Simulation summary

[DFT (PBEsol)] Ti₃Ir (space group Immm): bulk modulus = 174 GPa